With MACE-MPA-0 (machine-learned potential), we obtain for A15 V₃Au (Pm-3n, no. 223) (+1.2% isotropic strain within the (001) plane) a lowest optical phonon frequency at Γ (imaginary shown as negative) of 69.03 1/cm.

Calculations on Mg2CdZnTe4 (R3m) with PET-OMAD-S (machine-learned potential) yield a lowest optical phonon frequency at Γ (imaginary shown as negative) of 22.01 1/cm.

Calculations on TlMgScI2Br4 (C2) with PBEsol yield a hole eff. mass (directional harmonic avg.) of 1.363 m_e, a shear modulus (VRH average) of 6.62 GPa, an isotropic Young's modulus in the Voigt–Reuss–Hill (VRH) scheme of 17.61 GPa, a Hill-averaged Poisson ratio of 0.330 and a polycrystalline longitudinal sound velocity of 2.389 km/s.

Calculations on TaCo₂B₄ (Immm, no. 71) with PBEsol yield a lowest optical phonon frequency at Γ (imaginary shown as negative) of 172.1 1/cm.

With r²SCAN, we obtain for CsCl-type MnPd (+1.2% isotropic strain within the (001) plane) (remark: not the ground state; doubtful) an average v_F of 6.434 10⁵ m/s and an E_strain of -6.762 meV atom⁻¹.

Calculations on CsRbBi₂F₈ (C2, no. 5) with PBE0 yield a theoretical band gap E_g of 6.84 eV.

Calculations on Cs₃F₂Cl (P-3m1, no. 164) with r²SCAN yield a lattice parameter along the a axis of 4.438 Å, a c of 11.10 Å, a theoretical density of 4.144 g/cm3 and a mean NN distance of 3.106 Å.

Calculations on CdAs₂ (P-3m1, no. 164) with LDA+SOC yield a mean density of states in a window of roughly ±0.2 eV centred on E_F of 0.354 states/eV per atom and an average v_F of 8.364 10⁵ m/s.